Ru(tmm)(CO)2 adsorbed on Ru/Si-terminated CsCl-type RuSi(110), tmm: trimethylenemethane by rev-vdW-DF2 -> nearest-neighbour Ru_ads–Si_surf distance 2.30 Å, shortest adsorbate-surface Ru-Ru bond length 2.79 Å, nearest-neighbour C_ads–Ru_surf distance 2.07 Å, maximum Ru–C bond distance in the adsorbate 2.23 Å, maximum C-C bond length within the adsorbate 1.49 Å, length of the C–O bond in the adsorbed state 1.18 Å